SOGGA run on CsTlCu2Br4 (I222) finished: volume per atom = 32.7 A^3/atom